First-principles data

AgInTeSe [P1] was studied in DFT-PBEsol, where its mean Te–neighbor distance (6 nearest neighbors) equals 2.937 Å.